V_O near the SiO₂/Si₀.₇₅Ge₀.₂₅(110) interface, Si₀.₇₅Ge₀.₂₅ strained to Si, 0.1 Å into the Si0.75Ge0.25 from interface 1, total charge 0, reaction: Si-Si + H2O → Si-OH + H-Si; r2SCAN (remark: one path at one site in one model; an end point may not be fully relaxed; not checked against measurements); energy change from the isolated neutral site and gaseous H₂O to the initial state -0.12 eV; TS energy referenced to the separated reactants, neutral site and gas-phase H₂O 1.41 eV; final-state energy relative to the isolated neutral site and gas-phase H₂O -0.62 eV